Simulation summary

LAK on r2SCAN geometries gives the 96 O atoms in amorphous In-Ga-Zn oxide (In:Ga:Zn = 3:1:2) (defect-free, quenched sample 4) (remark: such values missed their lab check; a learned potential made the glass) a mean abs(C_Q) of O-17 over all sites of 3.11 MHz, a mean oxygen-17 quadrupolar coupling magnitude C_Q for the 34 atoms with 3 metal nearest neighbours of 4.29 MHz and a mean oxygen-17 quadrupolar coupling magnitude C_Q for the 61 atoms with 4 metal nearest neighbours of 2.48 MHz.